Simulation summary

formula & system & functional & remark & adsorption-induced vacuum level shift ΔE$_{vac}$ (relative to the surface without adsorbate) [eV] \\
\hline
hydroxylated m-HfO$_{2}$($\bar{1}$11) with 2.3 terminal OH, 2.3 bridging OH and 2.3 H$_{2}$O per nm² & adsorbed product of the step O-H* + SiH(NMe2)3 → O-SiH(NMe2)2* + HNMe2, coverage 0.76 per nm² & r2SCAN on r2SCAN+rVV10 geometries & the product may have lower forms & -0.50 \\